Formula  Case  Functional  Remark  Binding energy (positive if bound) relative to 4 free H atoms (charge +2 before and after) [eV]
Si vacancy with added 4 H near the interface of Si<sub>4</sub>O<sub>5</sub>N<sub>2</sub> on Si(001)  z = 1.0 Å into Si, with z = 0 at interface 1  HSE  one site in one model; its rebonding leaves an atom further out short of a bond; not checked against measurements  11.11